Simulation summary

compound; symmetry; case; method; result
NbRu3Si2; P4/mmm, No. 123; Ta at the Nb position, 1/4 substitution; GGA-PBEsol; density of electronic states g(E) within roughly 0.4 eV on either side of the Fermi level 0.529 states/eV per atom
Sc2FeCo3; R-3m, No. 166; -; GGA-PBEsol; "density of electronic states g(E) within roughly 0.4 eV on either side of the Fermi level 1.069 states/eV per atom; spin polarization P close to the Fermi level -24.55 %; largest atomic spin magnetic moment 1.933 μ_B"
YZrAs; I4/mmm, No. 139; neutral As-on-Y antisite, 30-atom supercell; HISS; density of electronic states g(E) within roughly 0.4 eV on either side of the Fermi level 0.625 states/eV per atom
Zr4AlN2; Cmcm, No. 63; neutral Zr vacancy (3-fold site), 28-atom supercell; MS-PBEl; density of electronic states g(E) within roughly 0.4 eV on either side of the Fermi level 0.394 states/eV per atom
hexagonal YSi2; -; Li at the Si position, 1/16 substitution; r2SCAN+D3(BJ); density of electronic states g(E) within roughly 0.4 eV on either side of the Fermi level 0.437 states/eV per atom
NiCu2Zn3; P-3m1, No. 164; neutral Ni-on-Zn antisite (next to 5 Cu and 3 Ni), 36-atom supercell; HSE12s; density of electronic states g(E) within roughly 0.4 eV on either side of the Fermi level 0.271 states/eV per atom
TaW3S5Se3; P1, No. 1; neutral Se vacancy (site 1 of 3), 24-atom supercell; N12; density of electronic states g(E) within roughly 0.4 eV on either side of the Fermi level 0.326 states/eV per atom
Y2CuSe; R-3m; neutral Cu vacancy, 28-atom cell; r2SCAN+SOC; density of electronic states g(E) within roughly 0.4 eV on either side of the Fermi level 0.713 states/eV per atom
Nb3Ni; Pm-3n, No. 223; Cu at the Ni position, 1/8 substitution; r²SCAN; density of electronic states g(E) within roughly 0.4 eV on either side of the Fermi level 1.093 states/eV per atom
Cs2NbCl4I2; I4/mmm; neutral I vacancy, 36-atom cell; HSE; density of electronic states g(E) within roughly 0.4 eV on either side of the Fermi level 0.347 states/eV per atom
Pt9Pd2Au; P4/mmm, No. 123; neutral Pd-on-Pt antisite (site 2 of 4), 24-atom supercell; AM05; density of electronic states g(E) within roughly 0.4 eV on either side of the Fermi level 1.518 states/eV per atom
BaPd2Cu3; P6/mmm, No. 191; neutral Ba self-interstitial, 36-atom supercell; WC; density of electronic states g(E) within roughly 0.4 eV on either side of the Fermi level 0.324 states/eV per atom